Computed values

- PtTe (space group R-3m), substitutional Nb impurity at the Pt site (Nb_Pt), substituted fraction x = 1/14: hybrid DFT (HSE06) density of states within about 0.4 eV of the Fermi energy 0.370 states/eV per atom
- In7Ag4Au (space group Amm2): HSE12s density of states within about 0.4 eV of the Fermi energy 0.331 states/eV per atom
- SnCoTi (space group Pnma): hybrid DFT (HSE06) density of states within about 0.4 eV of the Fermi energy 0.358 states/eV per atom
- Mg2Ga (space group R32), neutral B interstitial, 24-atom cell: HSEsol density of states within about 0.4 eV of the Fermi energy 0.324 states/eV per atom
- NbTi5CN5 (space group P3m1), neutral native C interstitial (C_i), 48-atom simulation cell: r2SCAN+SOC density of states within about 0.4 eV of the Fermi energy 0.371 states/eV per atom
- ZrAg5 (space group P4/mmm), Cd substituting for Ag (site 3 of 3), 1 in 20: AM05 density of states within about 0.4 eV of the Fermi energy 0.507 states/eV per atom
- Ca2RhGeSn (space group C2/m), neutral Rh vacancy (V_Rh), 30-atom simulation cell: DFT (r2SCAN) density of states within about 0.4 eV of the Fermi energy 0.456 states/eV per atom
- TaTiGe (space group P31m): sX-LDA density of states within about 0.4 eV of the Fermi energy 0.618 states/eV per atom
- Al5Pd (space group I4/mcm), substitutional Ga impurity at the Al site (Ga_Al) (9-fold site), substituted fraction x = 1/40: DFT (r2SCAN) density of states within about 0.4 eV of the Fermi energy 0.248 states/eV per atom
- GaAu2Sr (space group P6_3/mmc): hybrid DFT (HSE06) density of states within about 0.4 eV of the Fermi energy 0.386 states/eV per atom
- K2Mo3As3 (space group P-6m2): DFT-LDA density of states within about 0.4 eV of the Fermi energy 0.545 states/eV per atom
- SrPt4Ga2 (space group P42/mnm): DFT (PBEsol) density of states within about 0.4 eV of the Fermi energy 0.379 states/eV per atom
- V2Mo2S7Se (space group P3m1), substitutional Sc impurity at the Mo site (Sc_Mo) (site 1 of 2), substituted fraction x = 1/6: rVV10 density of states within about 0.4 eV of the Fermi energy 0.366 states/eV per atom, spin polarisation near the Fermi level -24.58 %, net μ_spin per cell 5.139 μ_B, maximum spin magnetic moment on a single atom 0.810 μ_B
- alpha-Ta2C (space group P-3m1), La substituting for Ta, 1 in 18: hybrid DFT (HSE06) density of states within about 0.4 eV of the Fermi energy 0.295 states/eV per atom
- Zn7Pt4Ba3 (space group P-1): r2SCAN+D3(BJ) density of states within about 0.4 eV of the Fermi energy 0.400 states/eV per atom
- Cu2MgSr (space group P6_3/mmc), neutral Mg-on-Cu antisite defect (Mg_Cu), 32-atom simulation cell: hybrid DFT (HSE06) density of states within about 0.4 eV of the Fermi energy 0.413 states/eV per atom